Within evGW@r2SCAN, Bi3O2SbTe4 [Cm] is found to have a theoretical direct band gap of 1.363 eV.